Compound	Symmetry	Method	Remark	Theoretical lowest direct bandgap [eV]
AlCl6La	Fm-3m, cubic	GW (G0W0@HSE06)	doubtful: the k-points may have missed a band edge, or a crossing of bands	7.523